{"compound": "rhombohedral Cl6K2RbSc", "space_group": "R-3", "system": "uniaxial [11-20] strain of +1.5%", "method": "MACE-MPA-0 (machine-learned potential)", "energy relative to the unstrained cell [meV/atom]": 0.421, "uniaxial stress, positive in tension [GPa]": 0.273}